Calculated properties

With transition-state theory on optB88-vdW//r²SCAN+rVV10, we obtain for the reaction [C8H17S]* + MoCl5 → Cl* + [C8H17S]MoCl4* at a full inhibitor layer of 1-octanethiol (bound by OctSH → C8H17S* + ½ H2; 6.1 per nm²), less one molecule per cell, on bare W(110) slab (in-plane cell area 1.48 nm², pressure of the gas 10 Pa) (remark: not checked against measurements; from a constrained structure, not a true saddle; the adsorbed precursor is ionized, so this holds only at about one per cell; the top may be a constrained point on the way into the layer; with estimated vibrations) a log10[k(400 °C)/s⁻¹] for the adsorbed precursor state reacting of 5.9. With transition-state theory on rev-vdW-DF2//r²SCAN+rVV10, we obtain for the reaction [C4H9S]* + Ru(tmm)(CO)3 → [C4H9S]Ru(tmm)(CO)2* + CO (Ru(tmm)(CO)3 = tricarbonyl(trimethylenemethane)ruthenium) at a full inhibitor layer of butanethiol (bound by BuSH + OH* → C4H9S* + H2O; 4.1 per nm²), less one molecule per cell, on amorphous MoO3 with 4.1 OH per nm² (a model of molybdenum's native oxide) (1.46 nm² cell, gas at 10 Pa) (remark: not checked against measurements; from a constrained structure, not a true saddle; one patch of a glass that a learned potential made; with estimated vibrations) a log10[k(250 °C)/s⁻¹] for the adsorbed precursor state reacting of -5.4. With transition-state theory on r²SCAN+rVV10, we obtain for bis(ethylcyclopentadienyl)ruthenium adsorbed on a full inhibitor layer of thiophene (bound by thiophene → C4H3S* + ½ H2; 4.7 per nm²) on bare Cu(111) slab (in-plane cell area 1.48 nm², pressure of the gas 10 Pa) (remark: not checked against measurements; with estimated vibrations) a base-10 logarithm of the equilibrium fractional coverage of the intact adsorbate at 250 °C, without reactions of -7.1. With transition-state theory on HSE06-D3(BJ)//r²SCAN+rVV10, we obtain for SiCl4 adsorbed on amorphous HfO2 with 6.7 OH per nm² (1.19 nm² cell, gas at 10 Pa) (remark: not checked against measurements; one patch of a glass that a learned potential made) a base-10 logarithm of the equilibrium fractional coverage of the intact adsorbate at 250 °C, without reactions of -0.1. Calculations on the reaction Si-H* + RuO4 → Si-(RuO4·H)* on (110) face of silicon in which every outermost atom carries one hydrogen atom (surface cell area 1.25 nm²) with HSE06-D3(BJ)//r²SCAN+rVV10 with a ωB97M-V cluster correction (remark: not checked against measurements) yield a reaction energy to the adsorbed products, relative to the separated reactants of -4.20 eV. With optB88-vdW//r²SCAN+rVV10, we obtain for the reaction [C4H9S]* + MoCl5 → Cl* + [C4H9S]MoCl4 at a full inhibitor layer of butanethiol (bound by BuSH + OH* → C4H9S* + H2O; 5.8 per nm²), less one molecule per cell, on (0001) facet of hexagonal La$_2$O$_3$ bearing 10.0 hydroxyl (OH) groups per square nanometer (surface cell area 1.20 nm²) (remark: not checked against measurements; in the adsorbed product the ligand only bridges to the surface; other bonds change too; the slab has a lower form; the surface has many forms, and lower ones may exist) a reaction energy to the adsorbed products, relative to the separated reactants of -1.57 eV. Calculations on bis(cyclopentadienyl)ruthenium adsorbed on bare noncrystalline Al$_2$O$_3$ (in-plane cell area 1.11 nm², pressure of the gas 10 Pa) with transition-state theory on HSE06-D3(BJ)//r²SCAN+rVV10 (remark: not checked against measurements; includes a rearrangement of the surface; one patch of a glass that a learned potential made) yield a base-10 logarithm of the equilibrium fractional coverage of the intact adsorbate at 250 °C, without reactions of -2.0. Calculations on the reaction Ge-H* + Ru(dmbd)(CO)3 → Ge-Ru(CO)3(dmbd·H)* (Ru(dmbd)(CO)3 = tricarbonyl(2,3-dimethylbutadiene)ruthenium) on H-terminated Si$_{0.5}$Ge$_{0.5}$(100)-(2×1) (one H per dimer atom) (in-plane cell area 1.22 nm², pressure of the gas 10 Pa) with transition-state theory on ωB97M-V//r²SCAN+rVV10 (remark: r2SCAN+rVV10 missed its lab check on sticking probabilities; one random arrangement of the alloy; the saddle may be that of another motion) yield an Arrhenius E$_a$ of the reaction from the adsorbed state at 250 °C of 1.51 eV, a log10[k(250 °C)/s⁻¹] for the adsorbed precursor state reacting of -2.2, a log10 k$_r$ (reverse reaction, k$_r$ in s⁻¹) at 250 °C of -0.7 and a log10 of the site-normalised forward rate (s⁻¹) at 250 °C, reverse step neglected of -10.2. With rev-vdW-DF2//r²SCAN+rVV10, we obtain for the reaction HfCl4 → HfCl3* + Cl* on Ge(100)-(2×1), with one H on each dimer atom (1.28 nm² cell) (remark: not checked against measurements) a reaction energy to the adsorbed products, relative to the separated reactants of 0.68 eV. With transition-state theory on optB88-vdW//r²SCAN+rVV10, we obtain for the reaction HfCl4 → HfCl3* + Cl* at a full inhibitor layer of aniline (bound by aniline → aniline*; 1.8 per nm²) on bare Pt(111) slab (in-plane cell area 1.67 nm², pressure of the gas 10 Pa) (remark: not checked against measurements; from a constrained structure, not a true saddle; the top may be a constrained point on the way into the layer; with estimated vibrations) a log10 k$_r$ (reverse reaction, k$_r$ in s⁻¹) at 250 °C of 3.7. With optB88-vdW//r²SCAN+rVV10, we obtain for the reaction TiBr4 → TiBr4* (between the inhibitors) at a full inhibitor layer of butanethiol (bound by BuSH → C4H9S* + ½ H2; 5.7 per nm²), less one molecule per cell, on bare Ru(0001) slab (surface cell area 1.57 nm²) (remark: not checked against measurements; the inhibitors move aside, over an unknown barrier) a reaction energy to the adsorbed products, relative to the separated reactants of -1.43 eV. With transition-state theory on r²SCAN+rVV10, we obtain for the reaction [C6H6N]* + MoO2Cl2 → Cl* + [C6H6N]MoO2Cl at a full inhibitor layer of aniline (bound by aniline + OH* → C6H6N* + H2O; 3.6 per nm²), less one molecule per cell, on wurtzite-structure (B4) CoO(0001) with 5.7 bridging OH per nm², standing in for the native oxide of cobalt (in-plane cell area 1.40 nm², pressure of the gas 10 Pa) (remark: not checked against measurements; other bonds change too; with estimated vibrations) an Arrhenius activation energy for product desorption into the gas phase at 400 °C of 1.80 eV, a base-10 logarithm of the Arrhenius A factor for release of the gaseous product from the surface, in s⁻¹, at 400 °C of 18.7 and a log10 of the desorption rate constant of the gaseous product in s⁻¹ at 400 °C of 5.2. Calculations on the reaction O-[C3H9Si]* + SiH(NMe2)3 → O-SiH(NMe2)2* + [C3H9Si]NMe2 (SiH(NMe2)3 = tris(dimethylamino)silane) at a full inhibitor layer of (dimethylamino)trimethylsilane (bound by SiMe3(NMe2) + H* → SiC3H9* + C2H7N; 0.7 per nm²) on methylated amorphous SiO2 (a model of SiOCH), with 2.8 Si-CH3 and 1.4 OH per nm² (1.45 nm² cell) with rev-vdW-DF2//r²SCAN+rVV10 (remark: not checked against measurements; from a constrained structure, not a true saddle; one patch of a glass that a learned potential made; the slab may have a lower form) yield an E$_{TS}$ relative to the separated reactants of 1.23 eV and an activation energy from the adsorbed state of 1.93 eV. With HSE06-D3(BJ)//r²SCAN+rVV10, we obtain for the reaction O-H* + RuO4 → O-RuO3(OH)* on GaN(0001) with θ(OH) = 0.75 and θ(H$_2$O) = 0.25 per top-layer Ga atom (surface cell area 1.05 nm²) (remark: not checked against measurements; other bonds change too; the polar slab has an unscreened field; the slab has a lower form) an E(adsorbed products) − E(separated reactants), with the surface annealed of 0.41 eV. Calculations on (1-ethyl-1,4-cyclohexadiene)(ethylbenzene)ruthenium adsorbed on amorphous Si$_3$N$_4$ with F and NH surface densities of 4.3 and 4.3 nm⁻², respectively (in-plane cell area 1.16 nm², pressure of the gas 10 Pa) with transition-state theory on HSE06-D3(BJ)//r²SCAN+rVV10 (remark: not checked against measurements; crowded by its periodic images; one patch of a glass that a learned potential made; the slab has a lower form) yield a base-10 logarithm of the equilibrium fractional coverage of the intact adsorbate at 250 °C, without reactions of -4.6. Calculations on the reaction O-H* + MoO2Cl2 → O-MoO2Cl* + HCl at a full inhibitor layer of trimethoxy(propyl)silane (bound by Si(nPr)(OMe)3 + H* → SiC5H13O2* + CH4O; 2.0 per nm²) on amorphous WO$_3$ with an OH density of 4.1 nm⁻², as a model of native W oxide (surface cell area 1.46 nm²) with rev-vdW-DF2//r²SCAN+rVV10 (remark: not checked against measurements; from a constrained structure, not a true saddle; one patch of a glass that a learned potential made) yield an E$_{TS}$ relative to the separated reactants of 0.68 eV, an activation energy from the adsorbed state of 1.21 eV and a transition-state energy difference between the inhibited and uninhibited surfaces (inhibited − uninhibited, each at its best site) of 0.79 eV. Calculations on the reaction Ru(acac)2(CO)2 → RuC12H14O6* (in which its C bonds to the surface's O; Ru(acac)2(CO)2 = bis(acetylacetonato)dicarbonylruthenium) on non-crystalline TiO$_2$ with 4.1 surface OH groups per square nanometer (surface cell area 1.46 nm²) with rev-vdW-DF2//r²SCAN+rVV10 (remark: r2SCAN+rVV10 missed its lab check on barriers; one patch of a glass that a learned potential made) yield an E$_{TS}$ relative to the separated reactants of 0.06 eV. With transition-state theory on r²SCAN+rVV10, we obtain for the reaction SiMe3(NMe2) → SiMe3* + NMe2* (SiMe3(NMe2) = (dimethylamino)trimethylsilane) on hydroxylated wurtzite ZnO(0001), with 5.6 bridging OH per nm² (1.08 nm² cell, gas at 10 Pa) (remark: this method missed its lab check on sticking probabilities; a lower path may exist; an unconfirmed saddle; includes a rearrangement of the surface; other bonds change too; the polar slab has an unscreened field; the product can fall back, so it assumes a further step that takes 1 s; the saddle may be that of another motion; with estimated vibrations) a log10 of the net rate per site in s⁻¹ at 150 °C, ignoring competing reactions of -0.3, a log10 of the net rate per site in s⁻¹ at 250 °C, ignoring competing reactions of -0.9 and a log10 of the net rate per site in s⁻¹ at 350 °C, ignoring competing reactions of -1.4. With r²SCAN+rVV10, we obtain for the reaction RuO4 → RuO3* + O* at a full inhibitor layer of acetic acid (bound by AcOH → C2H3O2* + ½ H2; 5.6 per nm²), less one molecule per cell, on TiN(100) (clean surface) (surface cell area 1.78 nm²) (remark: an unconfirmed saddle; its electronic state is in doubt) a Bader partial charge on the reacting Ti atom in the transition-state structure of 2.03 e, a Bader partial charge on the reacting Ru atom in the transition-state structure of 1.79 e and a Bader partial charge on the reacting O atom in the transition-state structure of -0.95 e. Calculations on the reaction Hf(NMe2)4 → Hf(NMe2)3* + NMe2* (Hf(NMe2)4 = tetrakis(dimethylamido)hafnium) on clean β-Mo$_2$N-type tetragonal W$_2$N(001) (in-plane cell area 1.46 nm², pressure of the gas 10 Pa) with transition-state theory on rev-vdW-DF2//r²SCAN+rVV10 (remark: this method missed its lab check on sticking probabilities; its electronic state is in doubt; the product can fall back, so it assumes a further step that takes 1 s; the saddle may be that of another motion; the slab has a lower form; with estimated vibrations) yield a log10 of the net rate per site in s⁻¹ at 150 °C, ignoring competing reactions of -2.2, a log10 of the net rate per site in s⁻¹ at 250 °C, ignoring competing reactions of -1.9, a log10 of the net rate per site in s⁻¹ at 350 °C, ignoring competing reactions of -1.6 and a log10 of the net rate per site in s⁻¹ at 450 °C, ignoring competing reactions of -1.4. Calculations on the reaction C2H5O* → C2H4O + H* at a full inhibitor layer of ethanol (bound by EtOH → C2H5O* + H*; 5.1 per nm²) on bare (001) face of TiSi$_2$ in the C54 structure (Strukturbericht notation) (surface cell area 1.57 nm²) with r²SCAN+rVV10 (remark: this method missed its lab check on layers' densities and losses; the slab has a lower form) yield an E$_{rxn}$, adsorbed final state of 1.56 eV, an energy change of reaction, with the gaseous product released from the surface of 2.40 eV and a by-product desorption energy of 0.83 eV. Calculations on the reaction Ru(EtCp)2 → Ru(EtCp)* + EtCp* (Ru(EtCp)2 = bis(ethylcyclopentadienyl)ruthenium) at a full inhibitor layer of aniline (bound by aniline → C6H6N* + ½ H2; 3.0 per nm²) on bare Rh(111) slab (in-plane cell area 0.99 nm², pressure of the gas 10 Pa) with transition-state theory on rev-vdW-DF2//r²SCAN+rVV10 (remark: not checked against measurements; a product has no bond to the surface, and might desorb; an unconfirmed saddle; crowded by its periodic images; its electronic state is in doubt; r2SCAN+rVV10's magnetism here may be an artefact; the inhibitors move aside, over an unknown barrier; the product can fall back, so it assumes a further step that takes 1 s; with estimated vibrations) yield a log10 of the net rate per site in s⁻¹ at 150 °C, ignoring competing reactions of -36.9, a log10 of the net rate per site in s⁻¹ at 250 °C, ignoring competing reactions of -30.3 and a log10 of the net rate per site in s⁻¹ at 350 °C, ignoring competing reactions of -27.3. With transition-state theory on r²SCAN+rVV10 (no better than guessing on published processes), we obtain for the initial uptake of bis(acetylacetonato)dicarbonylruthenium with no inhibitor on bare Pt(111) versus amorphous SiO2 with 4.1 OH per nm² (precursor at 10 Pa) (remark: this method missed its lab check on sticking probabilities; first steps on ideal surfaces, not a film's selectivity; one patch of a glass that a learned potential made; the limits are for a further step that takes 1 s or no time; the slab has a lower form; this approach missed its lab check on selectivity; uptake on Pt(111) may be too high; uptake on SiO2 is rough) a lower limit of log10 of the uptake-rate ratio Pt(111)/SiO$_2$ at 150 °C of 5.9 and a log10(uptake rate on Pt(111) / uptake rate on SiO$_2$) at 150 °C, upper limit of 11.0. With r²SCAN+rVV10, we obtain for H2 adsorbed on a-Ta$_2$O$_5$ with 4.7 OH nm⁻², bearing O-Ru(C$_5$H$_5$)* from O-H* + RuCp2 → O-Ru(C$_5$H$_5$)* + CpH (surface cell area 1.27 nm²) (remark: a bond of the adsorbed molecule is much longer than in the gas; one patch of a glass that a learned potential made; the reference surface relaxed to a lower form; the slab has a lower form) a supercell dipole moment change due to adsorption, positive when the positive end points to the vacuum of 0.07 e Å, an adsorption-energy ZPE correction of 0.14 eV and a ΔS$_{ads}$^harm at 250 °C, 1 bar of -124 J/(mol K).